Calculated properties

Compound, System, Theory, Remark, ²⁷Al isotropic hyperfine coupling constant [MHz], b(²⁷Al) = (A∥ − A_iso)/2 [MHz]
alpha-aluminum(III) oxide, "Fe at an interstitial site, charge +3, spin 1/2, about Ci symmetry, nucleus: Al with 6 O at 1.80 to 2.10 Å, 2.85 Å from the atom with the most spin, mean of 2 alike, the higher in isotropic coupling's size of 2 such", r²SCAN on HSE06 geometries, the isotropic part lacks core polarization, 7.76, 1.28
2H-aluminium nitride, "interstitial N, charge -2, spin 1/2, about Cs symmetry, nucleus: Al with 5 N at 1.90 to 1.99 Å, 1.9 Å from the atom with the most spin, mean of 2 alike", DFT-HSE06, this charge is never the stable one; the isotropic part lacks core polarization, -35.1, 2.09